Cd2HgSeTe2 (No. 36) was studied in HSE06, where its computed band gap equals 0.95 eV.
Within HSE03, the (001) surface of PdNi2B (No. 63) (film thickness 13.3 Å) is found to have a computed band gap of 0.00 eV.
The (001) surface of rock-salt sodium hydride (film thickness 9.6 Å) was studied in PBEsol, where its computed band gap equals 3.19 eV.
Within r2SCAN, the (100) surface of Sc5SiSe4 (No. 87) (film thickness 12.8 Å) is found to have a computed band gap of 0.00 eV.
TaVSi2As2 (No. 99) was studied in PBEsol+DMFT, where its computed band gap equals 0.00 eV.
A (001) film of Ba3Au2Ge4 (about 9 Å thick (on the ordered crystal's own axes), with Sr for the outermost Ba) was studied in TM, where its computed band gap equals 0.00 eV.
Within rev-vdW-DF2, LaPd2Sn2 (No. 12) is found to have a computed band gap of 0.00 eV.
Within HSE06, a (100) film of CrB (about 9 Å thick, with Mo for the outermost Cr) is found to have a computed band gap of 0.00 eV.
Within HSE06, the (001) surface of Tl2CdGeS4 (No. 121) (film thickness 16.2 Å) is found to have a computed band gap of 0.30 eV.
ordered Sc2In0.5Al0.5 (No. 187) was studied in HSE06, where its computed band gap equals 0.00 eV.
Within HSE12s, Pd2NiSi4 (No. 12) is found to have a computed band gap of 0.00 eV.
The (010) surface of FeIr5 (No. 8) (film thickness 8.1 Å) was studied in HSE06, where its computed band gap equals 0.00 eV.
The (010) surface of FeCo6Ga3 (No. 11) (film thickness 8.0 Å) was studied in r2SCAN, where its computed band gap equals 0.00 eV.
V5Tl (No. 65) was studied in PBEsol+DMFT, where its computed band gap equals 0.00 eV.
Within r2SCAN, the (100) surface of Nb3Ge2 (No. 127) (film thickness 6.8 Å) is found to have a computed band gap of 0.00 eV.
Within LDA, LuCuSrSe3 (No. 63) is found to have a computed band gap of 0.91 eV.